DFT results

Crystal  Space group  Case  Theory  Result
HfTiC  Pmn2_1  -  GGA-PBEsol  density of states within about 0.2 eV of the Fermi level 0.646 states/eV per atom; shear modulus (Hill average) 103.7 GPa; Young's modulus (Hill average) 262.1 GPa; Drude plasma energy (mean over directions) 3.632 eV; resistivity times mean free path, ρλ (mean over directions) 13.20 10⁻¹⁶ Ω m²; Poisson's ratio (Hill average) 0.264
ScTi5  P-62m  -  r²SCAN  density of states within about 0.2 eV of the Fermi level 0.899 states/eV per atom
VMo3  Immm  -  mBEEF  density of states within about 0.2 eV of the Fermi level 0.492 states/eV per atom; mean Fermi velocity 6.840 10⁵ m/s
hcp Al  -  -  vdW-DF3-opt1  density of states within about 0.2 eV of the Fermi level 0.412 states/eV per atom; mean Fermi velocity 15.37 10⁵ m/s
SrIrCuZn  R3m  [1-100] axis strained uniaxially by -1%  HSE  density of states within about 0.2 eV of the Fermi level 0.344 states/eV per atom; mean Fermi velocity 6.118 10⁵ m/s; energy relative to the unstrained cell 0.879 meV/atom; uniaxial stress, positive in tension -1.243 GPa
VIr3  Pm-3m  at 3 GPa  HSE  density of states within about 0.2 eV of the Fermi level 0.343 states/eV per atom; mean Fermi velocity 6.565 10⁵ m/s
Hf2MoSiC4  P3m1  [1-100] axis strained uniaxially by +2.25%  optB88-vdW  density of states within about 0.2 eV of the Fermi level 0.302 states/eV per atom; energy relative to the unstrained cell 3.736 meV/atom; uniaxial stress, positive in tension 3.975 GPa
rocksalt TiC  -  [110] axis strained uniaxially by +1.5%  MS-B86bl  density of states within about 0.2 eV of the Fermi level 0.136 states/eV per atom; energy relative to the unstrained cell 2.817 meV/atom; uniaxial stress, positive in tension 6.365 GPa